Task: estimate the HSE06-D3(BJ)//r2SCAN+rVV10 with a ωB97M-V cluster correction result for the reaction O-BCl2* + H2 → O-BHCl* + HCl (co-reactant's ligand exchange; following O-H* + BCl3 → O-BCl2* + HCl; the grafted B is bonded to one O of the surface) on α-cristobalite SiO$_2$(101) surface with 4.9 single silanol groups/nm² (1.63 nm² cell) (remark: r2SCAN+rVV10 missed its lab check on barriers).
Answer: ΔE‡ relative to the adsorbed reactants 1.77 eV, barrier height measured from the separated reactants 1.69 eV, reverse barrier height measured from the adsorbed product state 1.52 eV and largest energy rise from any state to any later state along the reaction coordinate, including product desorption 1.77 eV